{"compound": "Ba7Ta6O21", "space_group": "P63/mmc", "method": "r2SCAN+rVV10", "density [g/cm³]": 8.19, "energy above competing phases [meV/atom]": 29, "cohesive energy [eV/atom]": 7.00}
{"compound": "MgPt₂O₄(OH)F", "space_group": "P6₃/m, #176", "method": "r²SCAN", "density [g/cm³]": 4.96, "energy above competing phases [meV/atom]": 53, "cohesive energy [eV/atom]": 4.43}
{"compound": "Co2IrPd6Pt", "space_group": "P4/mmm", "method": "r²SCAN", "density [g/cm³]": 13.34, "energy above competing phases [meV/atom]": 35, "cohesive energy [eV/atom]": 4.70, "states at Fermi level [per eV per atom]": 1.06}
{"compound": "Ni₄Ga₃Te", "space_group": "R3m, #160", "method": "r²SCAN", "density [g/cm³]": 8.26, "cohesive energy [eV/atom]": 3.89, "states at Fermi level [per eV per atom]": 0.547}
{"compound": "Hf₇Al₃B₂₀", "space_group": "P6̄m2, #187", "method": "r²SCAN", "density [g/cm³]": 8.86, "energy above competing phases [meV/atom]": 52, "cohesive energy [eV/atom]": 6.69, "states at Fermi level [per eV per atom]": 0.14}
{"compound": "vanadium diantimonide (VSb₂)", "space_group": "I4/mcm, #140", "method": "r²SCAN", "density [g/cm³]": 7.62, "energy above competing phases [meV/atom]": 105, "cohesive energy [eV/atom]": 3.34, "states at Fermi level [per eV per atom]": 0.46}
{"compound": "AlSeI", "space_group": "Pnma, #62", "method": "r2SCAN+rVV10", "density [g/cm³]": 4.12, "energy above competing phases [meV/atom]": 18, "cohesive energy [eV/atom]": 3.52, "experimental value": "AlSeI (monoclinic, P21/m): density 3.3 g/cm³"}
{"compound": "NaLuTe2", "space_group": "R-3m", "method": "r2SCAN+rVV10", "density [g/cm³]": 6.26, "energy above competing phases [meV/atom]": -108, "cohesive energy [eV/atom]": 4.17}
{"compound": "Lu₅Bi₃S₁₂", "space_group": "Pm, #6", "method": "r2SCAN+rVV10", "density [g/cm³]": 6.80, "energy above competing phases [meV/atom]": 13, "cohesive energy [eV/atom]": 4.99}
{"compound": "magnesium dimolybdate (MgMo₂O₇)", "space_group": "P2₁/c, #14", "method": "r²SCAN", "density [g/cm³]": 3.44, "energy above competing phases [meV/atom]": 6, "cohesive energy [eV/atom]": 5.60}
{"compound": "bonaccordite (Ni₂FeO₂(BO₃))", "method": "r2SCAN+U", "density [g/cm³]": 5.16, "energy above competing phases [meV/atom]": -20, "experimental value": "density 5.19 g/cm³ (bonaccordite, calculated from X-ray cell)"}
{"compound": "Pt2ZnO", "space_group": "Cmcm", "system": "no spin", "method": "r²SCAN", "density [g/cm³]": 14.89, "cohesive energy [eV/atom]": 4.46, "states at Fermi level [per eV per atom]": 0.522}
{"compound": "copper(I) telluride (Cu₂Te)", "space_group": "C2/m, #12", "method": "r²SCAN", "density [g/cm³]": 7.14, "energy above competing phases [meV/atom]": 12, "cohesive energy [eV/atom]": 3.42, "states at Fermi level [per eV per atom]": 0.23, "experimental value": "Cu2Te (phase not stated): density 7.27 g/cm³, cohesive energy 3.18 eV per atom (heats of formation)"}
{"compound": "Y₆Mg₂₃", "space_group": "Fm3̄m, #225", "method": "r²SCAN", "density [g/cm³]": 2.52, "energy above competing phases [meV/atom]": 13, "cohesive energy [eV/atom]": 2.28, "states at Fermi level [per eV per atom]": 0.59}
{"compound": "SmCoAl", "space_group": "Pnma, #62", "method": "r²SCAN", "density [g/cm³]": 7.04, "energy above competing phases [meV/atom]": 74, "states at Fermi level [per eV per atom]": 0.57}
{"compound": "aluminate sodalite Sr₄Al₆O₁₂S", "method": "r2SCAN+rVV10", "density [g/cm³]": 3.09, "energy above competing phases [meV/atom]": 23, "cohesive energy [eV/atom]": 6.19}
{"compound": "strontium peroxide (SrO₂)", "space_group": "C2/c, #15", "method": "r²SCAN", "density [g/cm³]": 4.53, "energy above competing phases [meV/atom]": -104, "cohesive energy [eV/atom]": 4.59, "experimental value": "SrO2 (I4/mmm): density 4.78 g/cm³"}
{"compound": "BaThZn₂Si₂", "space_group": "P3̄m1, #164", "method": "r²SCAN", "density [g/cm³]": 6.49, "energy above competing phases [meV/atom]": 13, "cohesive energy [eV/atom]": 3.94, "states at Fermi level [per eV per atom]": 0.56}
{"compound": "Ni₄Si", "space_group": "I4/m, #87", "method": "r²SCAN", "density [g/cm³]": 8.37, "energy above competing phases [meV/atom]": 57, "cohesive energy [eV/atom]": 4.95, "states at Fermi level [per eV per atom]": 0.88}
{"compound": "LuZrN₂", "space_group": "P4/nmm, #129", "method": "r²SCAN", "density [g/cm³]": 9.67, "energy above competing phases [meV/atom]": 13, "cohesive energy [eV/atom]": 6.88, "states at Fermi level [per eV per atom]": 0.21}
{"compound": "MnP-type MoAs", "space_group": "Pnma", "method": "r²SCAN", "density [g/cm³]": 8.72, "energy above competing phases [meV/atom]": 43, "cohesive energy [eV/atom]": 4.51, "states at Fermi level [per eV per atom]": 0.51}
{"compound": "AgGaSi3H2Cl3", "space_group": "P-1", "method": "r²SCAN", "density [g/cm³]": 2.93, "energy above competing phases [meV/atom]": 70, "cohesive energy [eV/atom]": 3.30}
{"compound": "Mg₅Ag₉", "space_group": "Cm, #8", "system": "no spin", "method": "r²SCAN", "density [g/cm³]": 7.31, "cohesive energy [eV/atom]": 2.60, "states at Fermi level [per eV per atom]": 0.272}
{"compound": "Sr3EuSn12O16", "space_group": "P-6", "method": "r²SCAN", "density [g/cm³]": 6.01, "energy above competing phases [meV/atom]": 86, "cohesive energy [eV/atom]": 4.70}
{"compound": "Mg4NiTe4", "space_group": "P-43m", "method": "r2SCAN+rVV10", "density [g/cm³]": 5.21, "cohesive energy [eV/atom]": 3.29}
{"compound": "MgAl₃₀O₄₅", "space_group": "R3, #146", "method": "r²SCAN", "density [g/cm³]": 3.86, "energy above competing phases [meV/atom]": 36, "cohesive energy [eV/atom]": 6.36}
{"compound": "VTc₂Ga", "space_group": "Fm3̄m, #225", "method": "r2SCAN+rVV10", "density [g/cm³]": 9.60, "cohesive energy [eV/atom]": 5.63, "states at Fermi level [per eV per atom]": 0.852}
{"compound": "CuAlSn₂As₄", "space_group": "I4̄2m, #121", "method": "r²SCAN", "density [g/cm³]": 5.25, "energy above competing phases [meV/atom]": 2, "cohesive energy [eV/atom]": 3.42}
{"compound": "TaCo4Al3", "space_group": "I4/mmm", "method": "r²SCAN", "density [g/cm³]": 8.47, "energy above competing phases [meV/atom]": 26, "cohesive energy [eV/atom]": 5.20, "states at Fermi level [per eV per atom]": 0.25}
{"compound": "SrCaAlTaO6", "space_group": "I-4", "method": "r²SCAN", "density [g/cm³]": 6.26, "energy above competing phases [meV/atom]": 17, "cohesive energy [eV/atom]": 6.58}
{"compound": "Ti3C2N", "space_group": "P-3m1", "method": "r²SCAN", "density [g/cm³]": 5.07, "energy above competing phases [meV/atom]": 7, "cohesive energy [eV/atom]": 7.01, "states at Fermi level [per eV per atom]": 0.22}
{"compound": "Li₂AgAs", "space_group": "F4̄3m, #216", "method": "r2SCAN+rVV10", "density [g/cm³]": 5.32, "energy above competing phases [meV/atom]": 42, "cohesive energy [eV/atom]": 2.88}